Simulation summary

| Compound | Symmetry | System | Method | Remark | Result |
|---|---|---|---|---|---|
| Ta2BC | Cmcm | - | r2SCAN | - | incompressibility 301 GPa |
| ordered Hg₀.₇₅Cd₀.₂₅Te | P4̄3m, cubic | - | r2SCAN | - | incompressibility 40 GPa |
| orthorhombic ZnSnN2 | Pna21 | - | Boltzmann equation in r²SCAN | - | proportion of κL due to wave-like phonon tunnelling at 300 K (Boltzmann equation, r2SCAN) 0.49 %; lattice thermal conductivity anisotropy ratio κ_max/κ_min at 300 K (BTE, r2SCAN) 1.06; r2SCAN BTE phonon thermal conductivity κph in the direction of poorest heat conduction at 300 K 44.19 W m⁻¹ K⁻¹; ⟨Γ/ω⟩ (phonon BTE, r2SCAN, 300 K) 0.41 %; κl,avg (300 K, phonon BTE, r2SCAN) 45.38 W m⁻¹ K⁻¹ |
| ZnBeO2 | Pna21 | - | r²SCAN+rVV10 | - | theoretical density 4.94 g/cm^3; E_hull (compound itself excluded from the hull) 23 meV atom⁻¹; cohesive energy per atom 5.14 eV/atom |
| Nb3N2 | R-3c | - | Boltzmann equation in r²SCAN | without scattering by electrons; metallic, and in good metals electrons carry most of the heat; the lattice part leaves out scattering by electrons, so may be too high | electronic part of the thermal conductivity (WF law, r2SCAN, 300 K) 16.00 W m⁻¹ K⁻¹; lattice thermal conductivity anisotropy ratio κ_max/κ_min at 300 K (BTE, r2SCAN) 1.01; r2SCAN BTE phonon thermal conductivity κph in the direction of poorest heat conduction at 300 K 57.20 W m⁻¹ K⁻¹; r²SCAN-calculated mean κph at 300 K 57.7 W m⁻¹ K⁻¹ |
| Zr₅Si₃N | P6₃/mcm, hexagonal | (101̄0)-oriented surface | r2SCAN | - | surface energy σ 2.03 J m-2 |
| CeMnTeO₆ | P3̄1c, trigonal | - | r²SCAN+U | - | highest magnetic moment on any atom 4.08 μB; volume magnetization μ0M 0.49 T; E(lowest non-FM order) − E(FM) 12 meV per magnetic atom |
| ordered Ag₂Te₀.₅S₂.₅ | I4/m, tetragonal | - | Boltzmann equation in r²SCAN+rVV10 | - | mean fractional phonon linewidth ⟨Γ/ω⟩ at T = 300 K from vdW-corrected r²SCAN 11.1 % |
| Ca₂Ru₂Al | Immm, orthorhombic | spin-orbit: if heavy | r2SCAN | - | r2SCAN resistivity of a square wire of width 8 nm at 300 K, including any spin-orbit correction 12.0 uOhm cm |
| CaBi₂O₆ | P3̄1m, trigonal | - | r2SCAN | - | net spin moment 0.00 Bohr magnetons per atom |
| SrMn₂O(PO₄)₂ | C2, monoclinic | - | Boltzmann equation in r²SCAN+U | - | relative contribution of phonon coherences to the lattice thermal conductivity at 300 K (BTE, r2SCAN+U) 13.29 %; mean fractional linewidth ⟨Γ/ω⟩ at T = 300 K from the r2SCAN+U phonon Boltzmann equation 2.61 % |
| BaPdGe₂ | Cmcm, orthorhombic | - | r2SCAN | - | theoretical density 6.86 g/cm^3; E_hull (compound itself excluded from the hull) 37 meV atom⁻¹; cohesive energy per atom 4.12 eV/atom; electronic DOS g(EF) 0.57 per eV per atom |
| Mg₂In₂SeS₄ | P3̄m1, trigonal | - | rev-vdW-DF2 | - | theoretical bandgap 0.37 eV |
| orthorhombic ZnGeN₂ | Pna2₁, orthorhombic | - | r²SCAN+rVV10 | - | E_f -0.40 eV/atom |
| La2SnO2 | I4/mmm | - | r²SCAN+rVV10, for the best-conducting or the mean polarisation | - | lowest plasmon energy for the most conductive or the average polarisation 2.02 eV |
| Zr6Tc5Pt | Immm | - | r2SCAN | - | net spin moment 0.00 Bohr magnetons per atom |
| SrAl₂As₂O₇ | R3̄c, rhombohedral | temperature: 300 | r2SCAN | - | lattice thermal conductivity κL in the c direction at 300 K from the phonon BTE with the r2SCAN functional 2.48 W m⁻¹ K⁻¹ |
| MoSi2-type Hf₂Cu | I4/mmm, tetragonal | (116)-oriented surface | r2SCAN | - | work function 3.47 eV |
| L12 LaPd₃ | - | - | r²SCAN, Reuss's bound at 300 K | - | r2SCAN Reuss-averaged bulk modulus at 300 K 111.6 GPa |
| Cd4Se3S | Pmn21 | - | AMSET without the carriers' screening of phonons (r²SCAN's bands fitted to HSE06's, with spin-orbit coupling) | - | electron mobility at 600 K (AMSET) 130 cm²/(V s); maximum n-type power factor at 600 K (AMSET) 3.6 μW/(cm K²); thermoelectric power from AMSET for 10¹⁹ electrons/cm³ at 600 K -150 uV/K; zT_max (n-type, 600 K, assumed κ_lat) 0.18; AMSET electron mobility along the second-best axis at 600 K 126 cm²/(V s); polar optical phonon scattering rate of electrons in the pure crystal at 600 K 89.0 per ps |
| HgTi3N2 | P63/mmc | - | r2SCAN | - | theoretical density 8.17 g/cm^3; E_hull (compound itself excluded from the hull) 17 meV atom⁻¹; cohesive energy per atom 5.41 eV/atom; electronic DOS g(EF) 0.26 per eV per atom |
| Pb₂O(SO₄) | C2/m, monoclinic | - | Boltzmann equation in r²SCAN | - | ⟨Γ/ω⟩ (phonon BTE, r2SCAN, 300 K) 23.65 % |
| Y₄Ir₇Ge₆ | Im3̄m, cubic | - | r²SCAN, for the best-conducting or the mean polarisation | above a zero of ε1 at 0.65 eV that is too damped to count | lowest plasmon energy for the most conductive or the average polarisation 17.48 eV |
| V₇(PO₄)₆ | P1̄, triclinic | - | r²SCAN, with independent particles | - | k_film(248 nm) 0.17; n (film, λ = 248 nm) 2.01 |
| MgCoO₂ | P2₁/m, monoclinic | - | Boltzmann equation in the hybrid HSE06 | - | average phonon broadening relative to mode frequency at 300 K from the BTE with the HSE06 hybrid functional 1.56 % |
| Cu2Al2TeSe3 | C2 | - | AMSET without the carriers' screening of phonons (r²SCAN's bands fitted to HSE06's, with spin-orbit coupling) | - | Fröhlich scattering fraction for electrons in the impurity-free crystal at 900 K 95 %; n-type power factor anisotropy at 900 K (AMSET, best-axis peak over worst-axis value at the same doping) 1.1; (S²σ)_max along the best-performing axis (n-type, T = 900 K, AMSET) 8.7 μW/(cm K²); electrical conductivity σ calculated with AMSET for 10¹⁹ cm⁻³ electron doping at 900 K 133 S/cm; μn from AMSET at 900 K and 10¹⁹ electrons/cm³ 83 cm²/(V s) |
| Zr₃GeSi | Cmmm, orthorhombic | - | r²SCAN+rVV10 | - | shear modulus 92 GPa; tensile modulus 224 GPa |
| MnHf8Te6 | Pmmn | - | r2SCAN | the magnetic order is undecided | net spin moment 0.00 Bohr magnetons per atom |
| chalcopyrite CuGaS₂ | - | - | AMSET without the carriers' screening of phonons (r²SCAN's bands fitted to HSE06's, with spin-orbit coupling) | - | electron mobility at 600 K (AMSET) 155 cm²/(V s); maximum n-type power factor at 600 K (AMSET) 6.2 μW/(cm K²); thermoelectric power from AMSET for 10¹⁹ electrons/cm³ at 600 K -192 uV/K; zT_max (n-type, 600 K, assumed κ_lat) 0.30; AMSET electron mobility along the second-best axis at 600 K 152 cm²/(V s); polar optical phonon scattering rate of electrons in the pure crystal at 600 K 46.2 per ps |
| Li₂In₅ | C2/m, monoclinic | - | r2SCAN | - | electrical resistivity at 300 K 16.0 uOhm cm |
| LaMg₄Cu | P6̄2m, hexagonal | (303̄1)-oriented surface | r2SCAN | - | surface energy σ 0.96 J m-2 |
| LaVO₄ | I4₁/a, tetragonal | - | r2SCAN | - | r2SCAN-calculated ε_inf 4.52 |